α-cristobalite SiO2(101) with 4.9 single silanols per nm², reaction O-SiPh(OMe)2* + H2O + H2O → O-SiPh(OH)(OMe)* + MeOH + H2O (co-reactant's ligand exchange; following O-H* + SiPh(OMe)3 → O-SiPh(OMe)2* + MeOH; the grafted Si is bonded to one O of the surface), 1.63 nm² cell / ωB97M-V//r2SCAN+rVV10 (remark: not checked against measurements) / co-adsorption energy of both molecules before reaction (negative if bound): -1.26 eV / reaction energy (from the separated reactants to the separated products): 0.08 eV / reaction energy (from the separated reactants to the separated products, at the best site found): -0.03 eV / reaction energy (from the separated reactants to the adsorbed products, before desorption): -1.02 eV / desorption energy of both gaseous products: 1.10 eV
Si(111) with one H on each top Si atom, etch step (*Si)3SiH + H2O(g) + H2O(g) → (*Si)2SiH(OH) + *SiH + H2O(g) (H2O breaking the Si-Si back bond, with a second H2O as the proton's relay), 1.15 nm^2 surface supercell / r2SCAN+rVV10 (remark: not checked against measurements) / co-adsorption energy of both molecules before reaction (negative if bound): -0.49 eV / reaction energy (from the separated reactants to the separated products): 0.10 eV / reaction energy (from the separated reactants to the adsorbed products, before desorption): -0.27 eV / desorption energy of the gaseous product: 0.38 eV
β-Si3N4(0001) with 6.0 × 10¹⁴ OH/cm² and 6.0 × 10¹⁴ NH/cm², etch step (*N)SiF3 + HF(g) + H2O(g) → *NH + H2O(g) + SiF4(g) (HF breaking the last Si-N back bond, with H2O as the proton's relay; once the site has reacted with 2 HF), supercell cross-section 1.50 nm² / rev-vdW-DF2//r2SCAN+rVV10 (remark: not checked against measurements; the surface is metastable, as it has a lower form) / co-adsorption energy of both molecules before reaction (negative if bound): -1.19 eV / reaction energy (from the separated reactants to the separated products): -0.83 eV / reaction energy (from the separated reactants to the adsorbed products, before desorption): -1.64 eV / desorption energy of both gaseous products: 0.81 eV
(2×1)-reconstructed Ge(100) surface with each dimer atom capped by a single H, etch step (*Ge)2GeF2 + HF(g) + H2O(g) → (*Ge)GeF3 + *GeH + H2O(g) (HF breaking the Ge-Ge back bond, with H2O as the proton's relay; once the site has reacted with 1 HF), supercell cross-section 1.28 nm² / rev-vdW-DF2//r2SCAN+rVV10 (remark: not checked against measurements) / co-adsorption energy of both molecules before reaction (negative if bound): -0.93 eV / reaction energy (from the separated reactants to the separated products): 0.00 eV / reaction energy (from the separated reactants to the adsorbed products, before desorption): -0.34 eV / desorption energy of the gaseous product: 0.34 eV